Computed values

DFT (r2SCAN) predicts that an O atom (bonded to 3 In and 1 Ga; to 2 In and 1 Ga without the defect; 3.35 Å from the defect) at interstitial H (charge -1; as a hydroxyl; nearest metals Zn at 2.3 Å, Ga at 2.5 Å, Zn at 2.8 Å, Ga at 2.9 Å and Ga at 3.2 Å) in amorphous InGaZnO4 (remark: not checked against measurements; a learned potential made the glass; it may ionize in a larger cell; metals trap two of the electrons, and in HSE06 such forms are almost never as stable as charge +1; includes a lasting rearrangement of the glass; without the cell's charged background, about 0.2 eV higher per unit of positive charge; with the core hole its sign may differ) has an O 1s XPS binding energy shift (initial-state approximation) referenced to the mean of all O sites in the defect-free film of -0.01 eV and an initial-state contribution to the O 1s binding energy shift, referenced to the same atom with no defect present of 0.47 eV.